Computed values

LiEuS2O8 in P-4n2 by DFT-r2SCAN -> other spins edge below the valence band top 0.25 eV, other spins edge above the conduction band bottom 4.06 eV
VTiO4 in C2/m by r2SCAN+U -> other spins edge below the valence band top 2.05 eV, other spins edge above the conduction band bottom 0.36 eV
Ti4Ni3SrO12 in Im-3 by r2SCAN+U -> other spins edge below the valence band top 0.80 eV, other spins edge above the conduction band bottom 0.01 eV
V3O5F in P-1 by r2SCAN+U -> other spins edge below the valence band top 1.92 eV, other spins edge above the conduction band bottom 1.08 eV
CeNiNpO6 in P-31c by r2SCAN+U -> other spins edge below the valence band top 0.22 eV, other spins edge above the conduction band bottom 0.05 eV
Fe6O7F5 in C2 by r2SCAN+U -> other spins edge below the valence band top 0.15 eV, other spins edge above the conduction band bottom 1.21 eV
LiTi8O16 in P1 by r2SCAN+U -> other spins edge below the valence band top 2.54 eV, other spins edge above the conduction band bottom 0.02 eV
UInRbCl6 in P-31c by r2SCAN+U -> other spins edge below the valence band top 0.43 eV, other spins edge above the conduction band bottom 0.89 eV
CsCaTiCl6 in C2 by r2SCAN+U+rVV10 -> other spins edge below the valence band top 1.90 eV, other spins edge above the conduction band bottom 0.64 eV
TaEuBa2O6 in R-3 by DFT-r2SCAN -> other spins edge below the valence band top 0.73 eV, other spins edge above the conduction band bottom 3.05 eV
C18H6Mn3O12 in P2_1/c by r2SCAN+rVV10 -> other spins edge below the valence band top 0.68 eV, other spins edge above the conduction band bottom 0.10 eV
N2H8TiF5 in Pnma by r2SCAN+U+rVV10 -> other spins edge below the valence band top 4.52 eV, other spins edge above the conduction band bottom 0.65 eV